Computed values

According to DFT (PBE), the (100) surface of TeSe (space group C2, no. 5) (d_slab = 5.6 Å) has an IP of 5.46 eV.